Computed values

gallium nitride GaN, defect pair of Be replacing Ga and an interstitial Be atom, charge +1, Cs symmetry, local vibrational mode: the highest of 10, shared by the defect's Be and Be by r²SCAN => share of the mode's kinetic energy (on the defect's Be with the shorter distance to its nearest N) 0.66, share of the mode's kinetic energy (on an N 1.59 Å from the defect's Be) 0.18, share of the mode's kinetic energy (on the defect's Be with the longer distance to its nearest N) 0.15, angle of the motion from the c axis (for the defect's Be with the shorter distance to its nearest N) 3 degrees